{"compound": "CaMg2Cu2(130) surface", "space_group": "No. 65", "method": "r2SCAN", "surface energy per unit area [J m-2]": 0.83}
{"compound": "Cu2SnTe3", "space_group": "No. 44", "measured": "Cu2SnTe3 (tetragonal): density = 6.27 g/cm³ (calculated from X-ray cell)", "method": "r2SCAN+rVV10", "mass density [g cm⁻³]": 6.16, "decomposition energy (negative if stable) [meV per atom]": 18, "atomization energy per atom [eV atom⁻¹]": 3.36, "DOS at E_F [per eV per atom]": 0.07}
{"compound": "Ca2Bi2Se5", "space_group": "No. 62", "method": "r2SCAN+rVV10", "magnetic moment per atom [μB/atom]": 0.00}
{"compound": "CdZnTe2", "space_group": "No. 122", "method": "DD-r2SCANH with spin-orbit coupling", "calculated band-gap energy [eV]": 1.78}
{"compound": "Na4CuTeO6", "space_group": "P2/c", "system": "(010) surface", "method": "r2SCAN", "surface energy per unit area [J m-2]": 0.68}
{"compound": "Ag16Zn8FeSn7Te8S24", "space_group": "No. 8", "method": "r2SCAN+rVV10", "remark": "the magnetic order is undecided", "magnetic moment per atom [μB/atom]": 0.07}
{"compound": "NiAuIn2(10-10) surface", "space_group": "No. 164", "method": "the study of adsorption in BEEF-vdW (on RPBE's structures)", "BEEF-vdW ensemble uncertainty in the H adsorption energy [eV]": 0.10, "BEEF-vdW ensemble uncertainty in the O adsorption energy [eV]": 0.31, "BEEF-vdW ensemble standard deviation of E_ads(H) − E_ads(O) [eV]": 0.31}
{"compound": "Sc3Sb2Se", "space_group": "No. 164", "method": "r2SCAN+rVV10", "⟨γ⟩_Wulff [J m-2]": 0.70, "Wulff area ratio A_{hkl}/A_total for the dominant form [%]": 97, "equilibrium crystal shape (ECS) flatness": 1, "elongation ratio of the Wulff shape": 1, "sphericity of the Wulff shape": 0.81, "formation energy of a 5-nanometer particle [eV atom⁻¹]": -1.211}
{"compound": "Na3HoI6", "space_group": "C2", "method": "r2SCAN+rVV10", "mass density [g cm⁻³]": 4.44, "decomposition energy (negative if stable) [meV per atom]": 10}
{"compound": "1T-ZrS2", "space_group": "P-3m1", "method": "r2SCAN+rVV10", "shear modulus G [GPa]": 26, "E [GPa]": 63}
{"compound": "cubic Laves phase GdNi2", "method": "r2SCAN", "mass density [g cm⁻³]": 10.00, "decomposition energy (negative if stable) [meV per atom]": -3, "atomization energy per atom [eV atom⁻¹]": 4.78, "DOS at E_F [per eV per atom]": 0.38}
{"compound": "RbHCl2", "space_group": "No. 140", "method": "r2SCAN+rVV10", "shear modulus G [GPa]": 8, "E [GPa]": 21}
{"compound": "Y11Ni4Zn9", "space_group": "No. 65", "method": "r2SCAN", "mass density [g cm⁻³]": 5.96, "decomposition energy (negative if stable) [meV per atom]": 15, "atomization energy per atom [eV atom⁻¹]": 3.60, "DOS at E_F [per eV per atom]": 0.69}
{"compound": "NaAuGa3", "space_group": "No. 107", "method": "r2SCAN+rVV10", "bulk modulus K [GPa]": 60}
{"compound": "Gd3YO6", "space_group": "No. 148", "method": "r2SCAN", "largest local moment [Bohr magnetons]": 6.84, "saturation magnetisation μ_0M_s [T]": 0.00, "E(lowest non-FM order) − E(FM) [meV per magnetic atom]": -4}
{"compound": "Ba6Ga7O16", "space_group": "No. 220", "method": "r2SCAN", "bulk modulus K [GPa]": 83}
{"compound": "Ca2Pd4Ga3", "space_group": "Cmce", "method": "r2SCAN", "bulk modulus K [GPa]": 101}
{"compound": "dizirconium silicide", "space_group": "No. 140", "measured": "density = 5.99 g/cm³", "method": "r2SCAN+rVV10", "mass density [g cm⁻³]": 6.05, "atomization energy per atom [eV atom⁻¹]": 6.44, "DOS at E_F [per eV per atom]": 0.432}
{"compound": "CaGe7P10", "space_group": "No. 1", "method": "r2SCAN", "high-frequency dielectric constant ε_∞ (r2SCAN)": 11.75}
{"compound": "SrMg2Sb2", "space_group": "P-3m1", "system": "temperature: 300", "method": "r2SCAN", "max. principal κ_L (300 K, BTE, r2SCAN) [W/(m·K)]": 7.80, "lattice contribution to the thermal conductivity at 300 K (directional average, single isotope per element, r2SCAN + BTE) [W/(m·K)]": 7.68, "four-phonon contribution to the total scattering rate of heat-carrying phonons at 300 K (BTE, r2SCAN) [%]": 11.8, "phonon MFP at 50% of cumulative κ_L at 300 K from the Boltzmann transport equation with r2SCAN [nm]": 45.1, "κ_L along a at 300 K (BTE, r2SCAN) [W/(m·K)]": 7.80, "lattice contribution to the thermal conductivity along b at 300 K (Boltzmann transport, r2SCAN meta-GGA) [W/(m·K)]": 7.80}
{"compound": "CaNi5", "space_group": "No. 191", "method": "r2SCAN", "calculated band-gap energy [eV]": 0.00}
{"compound": "bismuth magnesium titanate", "space_group": "No. 146", "method": "HSE06", "calculated band-gap energy [eV]": 3.89}
{"compound": "Fe2Co5", "space_group": "No. 12", "method": "r2SCAN", "shear modulus G [GPa]": 113, "E [GPa]": 285}
{"compound": "Ti4SiN2", "space_group": "No. 194", "method": "r2SCAN", "mass density [g cm⁻³]": 4.78, "decomposition energy (negative if stable) [meV per atom]": 106, "atomization energy per atom [eV atom⁻¹]": 6.09, "DOS at E_F [per eV per atom]": 0.54}
{"compound": "PbF2", "space_group": "Fm-3m", "measured": "band gap = 5.0 eV (CaF2 type, approximate)", "method": "r2SCAN+rVV10", "calculated band-gap energy [eV]": 4.88}
{"compound": "Co2MnGa", "space_group": "No. 123", "method": "r2SCAN", "volume per atom [Å3/atom]": 11.5}
{"compound": "orthorhombic SrSnO3", "space_group": "Pnma", "method": "HSE06 with spin-orbit coupling where it matters, at 300 K", "m*_DOS,e (HSE06) [mₑ]": 0.34}
{"compound": "CuMgInTe3", "space_group": "P-4", "method": "r2SCAN", "bulk modulus K [GPa]": 45}
{"compound": "Cu4ZrTe4", "space_group": "No. 121", "method": "optB86b-vdW", "heat of formation [eV atom⁻¹]": -0.28}
{"compound": "ZrNiSb", "space_group": "No. 62", "method": "HSE06", "calculated band-gap energy [eV]": 0.00}
{"compound": "Bi4Sb2S9(11-2) surface", "space_group": "No. 15", "method": "r2SCAN+rVV10", "surface energy per unit area [J m-2]": 0.23}
{"compound": "Sr2MnSn2O8", "space_group": "C2/m", "system": "(31-1) surface", "method": "r2SCAN+U", "surface energy per unit area [J m-2]": 0.87}